First-principles data

monoclinic hafnium oxide, complex of an oxygen-site vacancy and hafnium-site tungsten, on the O site with 4 Hf neighbours at a mean 2.20 Å, net spin 2 μB at charge 0 and 3 μB at charge -1, in a metastable form at charge -1 by HSE06 (remark: such energies were too low in their lab check) => E_opt (vertical), electron photoionization to the conduction band from charge -1 1.31 eV